First-principles data

Nb2Pd in P4/nmm; DFT (r2SCAN); L*: 82; CIE a*: 0.00; CIELAB b* (+ yellow, − blue): 4; CIE 1976 a,b chroma: 4
intermetallic SrCaMg$_2$ in P4/mmm; DFT (r2SCAN); average partial charge on strontium by Bader partitioning: 1.14 e; average partial charge on calcium by Bader partitioning: 1.20 e; average partial charge on magnesium by Bader partitioning: -1.17 e
intermetallic CaZrBi in I4/mmm; r2SCAN+rVV10; real relative permittivity (n² − k²) at 633 nm: 4.3; imaginary part of the dielectric function at 633 nm: 7.4
strontium gold phosphide (SrAuP) in P6$_3$/mmc; hybrid DFT (HSE06); calculated E$_g$: 0.00 eV
Tl2ZrBr4Cl2 in C2/m; r2SCAN + SOC; magnitude of the valence-band spin splitting: 0.00 meV; spin-splitting coefficient α$_{VB}$: 0.00 eV Å; conduction-electron spin splitting: 0.00 meV; spin-splitting parameter α of the conduction band: 0.00 eV Å
intermetallic Ba$_2$MgPd$_4$In$_3$ in P$\bar{4}$m2; DFT (r2SCAN); ΔE$_f$: -0.66 eV per atom
CdAsO$_2$F in P2$_1$/m; r2SCAN + SOC; magnitude of the valence-band spin splitting: 0.00 meV; spin-splitting coefficient α$_{VB}$: 0.00 eV Å; conduction-electron spin splitting: 0.00 meV; spin-splitting parameter α of the conduction band: 0.00 eV Å
intermetallic WFe$_4$Pt in F$\bar{4}$3m; DFT (r2SCAN); W-5d N(E$_F$) per eV per W atom: 0.85; Fe-3d N(E$_F$) per eV per Fe atom: 0.63; Pt-5d N(E$_F$) per eV per Pt atom: 0.31
copper indium germanide (Cu$_6$InGe) in Pmm2; DFT (r2SCAN); Cu-3d N(E$_F$) per eV per Cu atom: 0.10; In-5s N(E$_F$) per eV per In atom: 0.095; In-5p N(E$_F$) per eV per In atom: 0.46; Ge-4s N(E$_F$) per eV per Ge atom: 0.084; Ge-4p N(E$_F$) per eV per Ge atom: 0.44
KInSe2 in C2/c; r2SCAN+rVV10; electron effective mass: 0.25 m₀
intermetallic Y$_3$Rh$_2$Sn in P4/mmm; DFT (r2SCAN); average Bader volume of Y: 15.6 Å^3; average Bader volume of Rh: 26.4 Å^3; average Bader volume of Sn: 33.5 Å^3
C$_{12}$H$_8$F$_2$OS in P$\bar{1}$; r2SCAN+rVV10; DOS effective mass m$_d$* of the conduction band: 5.1 m₀; N$_C$ (300 K): 2.9e+20 cm⁻³; CB1–CB2 separation: 0.14 eV; m$_h$*: 5.5 m₀; hole DOS mass m$_{dh}$: 7.0 m₀; valence-band effective DOS at 300 K: 4.6e+20 cm⁻³
calcium zirconium iridium silicide (CaZrIr$_4$Si$_4$) in P4/mmm; DFT (r2SCAN); average volume per atom: 16.0 Å³/atom
neodymium rhenium carbide (Nd$_2$ReC$_2$) in Pnma; DFT (r2SCAN); stiffness coefficient c$_{44}$: 46.0 GPa; stiffness coefficient c$_{55}$: 70.9 GPa; stiffness coefficient c$_{66}$: 57.4 GPa
B2 LuAu; DFT (r2SCAN); d$_{NN}$(Lu–Au): 3.03 Å
rubidium plutonium sulfide (Rb$_2$PuS$_3$) in C2/m; r2SCAN+rVV10 shifted to the HSE06 gap; n$_b$(589 nm): 2.22; n(589 nm) nearly ⊥ ab: 2.22; 589 nm refractive index along an indicatrix axis inclined at 6° to a: 2.67
manganese carbonate in P2/c; r2SCAN+U shifted to the HSE06 gap; refractive index at 589 nm at 30° to the c axis: 1.61; n$_b$(589 nm): 1.81; 589 nm refractive index along an indicatrix axis inclined at 46° to a: 1.84 [experiment: MnCO3 (rhodochrosite, R-3c): refractive index 1.817 (at 589 nm, in the basal plane)]
BaCaFeSe3 in Cmcm; DFT (r2SCAN); mean local plus induced spin moment per Fe atom: 3.95 μB
intermetallic Ta$_2$V$_2$Mo$_3$ in C2/m; DFT (r2SCAN); average Bader volume of Ta: 16.5 Å^3; average Bader volume of V: 11.7 Å^3; average Bader volume of Mo: 17.5 Å^3
intermetallic Nb$_2$Cr$_3$Ir in P6$_3$/mmc; DFT (r2SCAN); ΔE$_f$: -0.11 eV per atom
V6RuIr5 in Cmmm; DFT (r2SCAN); average partial charge on vanadium by Bader partitioning: 1.19 e; average partial charge on ruthenium by Bader partitioning: -0.78 e; average partial charge on iridium by Bader partitioning: -1.27 e
niobium telluride (NbTe$_3$) in Cmcm; r2SCAN+rVV10; Nb-4d N(E$_F$) per eV per Nb atom: 0.51; Te-5s N(E$_F$) per eV per Te atom: 0.017; Te-5p N(E$_F$) per eV per Te atom: 0.35
lanthanum nickel ruthenium phosphide (LaNiRuP$_2$) in I$\bar{4}$m2; DFT (r2SCAN); average volume per atom: 17.1 Å³/atom
intermetallic Sr$_2$Mg$_5$Zn$_{12}$ in R$\bar{3}$m; DFT (r2SCAN); reflectance at 450 nm: 70 %; reflectance at 550 nm: 72 %; reflectance at 633 nm: 75 %; reflectance at 650 nm: 76 %